| Compound | Space group | Method | Energy of formation [eV/atom] |
|---|---|---|---|
| CaNi3Sn2 | P6_3/mmc | r2SCAN | -0.31 |
| BaIr2AsP | I4mm | r2SCAN | -0.88 |
| RbKTeO3 | P-3 | r2SCAN | -1.63 |
| ordered PdIn0.75Al0.25 | P4/mmm | r2SCAN | -0.64 |
| ScNi9Sn2 | P4/mmm | r2SCAN | -0.21 |
| Rh4PdIn5 | P4/mmm | r2SCAN | -0.53 |
| MgNi4In | F-43m | r2SCAN | -0.13 |
| TlSbH2F8 | C2/m | r2SCAN+rVV10 | -2.18 |